Simulation summary

rhombohedral HgZnTe2 (space group R3m, no. 160); r²SCAN+rVV10; isochoric specific heat capacity (298 K) 0.186 J g⁻¹ K⁻¹
arsenopyrite-type rhodium diphosphide (space group P21/c, no. 14); r²SCAN + spin-orbit coupling (remark: The undoped crystal's own electrons and holes change the coefficient by 10 μV/K or more up to 10¹⁹ per cm³ at 600 K and up to 10¹⁹ at 900 K, and the second set's often at heavier doping and lower temperature too. Those values hang on the gap, and on giving electrons and holes the same relaxation time. r2SCAN usually makes a gap too narrow. HSE06 gives these bands a gap of 0.81 eV); intrinsic carrier conc. (T = 300 K) 7.8e+15 cm^-3; intrinsic carrier conc. (T = 600 K) 2e+18 cm^-3; intrinsic carrier conc. (T = 900 K) 1.7e+19 cm^-3
rhombohedral MgScAlO4 (space group R3m, no. 160); r2SCAN; k²_max (thickness-shear mode) 3.5 %; maximum e31,f 0.62 C/m2; largest energy harvesting figure of merit e31,f²/ε 3.8 GPa
rhombohedral GaAl7O12 (space group R-3, no. 148); r2SCAN; percentage change in lattice constant a for a volume change of 1% 0.32; Δc/c (%) per 1% ΔV/V 0.36